Simulation summary

When YNi₂Si₂ (#139) is calculated with r2SCAN meta-GGA, the energy released on reaction with solid magnesium is 0.00 eV per Mg atom and the relative mass increase Δm/m0 for the first Mg uptake step is 0.0 %.

When LiI(100) [Fm-3m] with a Ti₃InN(100) [Pm-3m] overlayer is calculated with r2SCAN+rVV10, the minimum distance across the interface d_min is 2.90 Å and the interface dipole is 1.24 eV.

We ran r2SCAN+rVV10 with HSE06 band edges on P63mc PbI2(0001) [4H polytype] on P21/c Ag2SiS3(10-1) and found that its hole barrier from PbI₂ into Ag₂SiS₃ is -0.260 eV and its electron barrier from Ag₂SiS₃ into PbI₂ is -0.568 eV.

We ran r2SCAN meta-GGA on the (1 0 0) face of Co₃Ni (#51) and found that its specific surface energy is 2.31 J m-2.